Crystal	Space group	Case	Functional	Result
rhombohedral Sc4CON2	R-3m	-	r²SCAN	density 4.18 g/cm³; energy above competing phases 52 meV/atom; cohesive energy 6.62 eV/atom; states at Fermi level 0.16 per eV per atom
rocksalt InP	Fm-3m	-	r²SCAN	resistivity at 300 K of a square wire 8 nm wide in r2SCAN, with any correction for spin-orbit coupling 49.8 μΩ cm; Drude lifetime of the electrons at 300 K in r2SCAN, with any correction for spin-orbit coupling 3.1 fs; phonon-limited resistivity at 77 K by Ziman's formula in r2SCAN, with any correction for spin-orbit coupling 7.01 μΩ cm; plasma energy in r2SCAN, with any correction for spin-orbit coupling 6.20 eV; rise of the phonon-limited resistivity with temperature at 300 K in r2SCAN, with any correction for spin-orbit coupling 0.356 % per K; ratio of the highest to the lowest resistivity by direction in r2SCAN, with any correction for spin-orbit coupling 1.00
orthorhombic SrMg(TeO3)2	Pnma	-	r²SCAN	electronic permittivity by r2SCAN 3.76
Cu3Sc2GaO6	P63/mcm	-	r2SCAN+U	density 5.08 g/cm³; energy above competing phases 30 meV/atom
tetragonal ordered Ga0.2Al0.8As	I-4	-	HSE	calculated least direct gap 2.53 eV; calculated band gap with spin-orbit coupling 1.98 eV; density 4.00 g/cm³; energy above competing phases 2 meV/atom
orthorhombic LiBaN	Pnma	-	Slack's formula on r2SCAN+rVV10's elastic constants	lattice thermal conductivity at 300 K by Slack's formula 0.2 W/(m K)
(11-24)-oriented hexagonal KAuTe surface	P63/mmc	-	r²SCAN	surface energy 0.24 J/m²
α-MoO3	-	-	r²SCAN	net moment 0.00 μB per atom
hexagonal Be2AlPSe2	P63mc	-	MPB, on r2SCAN with the gap of HSE06	least pitch of two waveguides at 450 nm 469 nm
RbAg2	P6/mmm	-	r2SCAN+rVV10	volume 31.2 Å³ per atom
Ca9Hg11O20	P-1	gap: HSE06, wavelength: 589, thickness: 500	an independent-particle absorption spectrum (r2SCAN, shifted to HSE06's gap)	calculated height of the onset of absorption above the band gap 0.74 eV; refractive index at 589 nm 1.85; birefringence at 589 nm 0.150
monoclinic Pd12O6BrCl11	P21	-	r²SCAN	energy of formation -0.60 eV per atom